## Fm-3m Ag(100) on C2/c Bi2Se3O10(110), fit 2
r²SCAN+rVV10 results
remark: this method failed a lab check: work of separation
work of separation: 0.499 J/m²

## NbN(100) (Fm$\bar{3}$m) on top of ZnGa$_2$Te$_4$(001) (I$\bar{4}$)
r²SCAN+rVV10 results
shortest distance across: 2.66 Å
interface dipole: -1.30 eV

## CaGe$_2$/Ge(111) metal-semiconductor junction
r²SCAN with HSE06 band edges results
electron barrier: 0.183 eV
hole barrier: 0.469 eV

## Fm-3m HfN(100) on P-3m1 ZrSe2(0001)
r²SCAN+rVV10 with HSE06 band edges results
remark: this method failed a lab check: a barrier's change between two metals on one substrate
electron barrier: 0.129 eV
hole barrier: 0.716 eV